Calculated properties

molecular O2 trapped interstitially in an amorphous In/Ga/Zn oxide, In:Ga:Zn = 2:1:1, adjacent to a void, where the 0 charge state is a spin-triplet O2 molecule with one O coordinated to In at 2.56 Å and the other to no cation / HISS (remark: a learned potential made the glass; not checked against measurements, and a related check on crystals missed; one site in one model) / (0/−2) defect level below the bottom of the conduction band: 1.07 eV / (0/−1) defect level below the bottom of the conduction band: 1.29 eV / (−1/−2) defect level below the bottom of the conduction band: 0.85 eV
Zn2SnO4 (P4122) doped to 1.5×10²¹ cm⁻³ with Mo on the Zn sublattice (6.25% of sites), periodic neutral impurity centers, 6 O in the first coordination shell, pristine r2SCAN lattice vectors, non-SOC calculation / LAK on r²SCAN geometries (remark: not checked against measurements) / net magnetic moment per dopant: 3.02 μB / on-site magnetic moment of molybdenum: 2.53 μB / mag. moment on the atoms bonded to Mo: 0.14 μB
Al2O3 film on (0001)-oriented 4H-SiC, O atom (bonded to 3 Al at 1.80 to 1.95 Å; 4.8 Å from the defect's centre; 4.0 Å into the amorphous Al2O3 from the interface at the C face (000-1) of 4H-SiC) at an O vacancy (charge -1; spin moment 1 μB; 1.8 Å into the amorphous Al2O3 from the interface at the C face (000-1) of 4H-SiC) in a stack / HSE06 ΔSCF (remark: atoms' shifts narrowly missed their lab check; one small model of the interface; the mean of any spin-split line) / O 1s BE shift vs. the same atom without the defect: -0.20 eV
amorphous Si2N2O with NH2, OH and NH surface densities of 1.7, 3.4 and 3.4 nm⁻², respectively, etch step (*N)(*O)2Si(NH2) + HCl(g) → (*N)(*O)2SiCl + NH3(g) (HCl replacing NH2), Si site, starting coordination 2 O (1.63, 1.64 Å) + 2 N (1.71, 1.72 Å), rupture of the 1.71 Å bond, lateral cell area 1.18 nm² / rev-vdW-DF2//r²SCAN+rVV10 (remark: not checked against measurements; a proton is already shared or passed in the adsorbed state; one patch of a glass that a learned potential made; one site of one small amorphous model; the surface is metastable, as it has a lower form) / binding energy of the reactant to the surface (negative if bound): -0.76 eV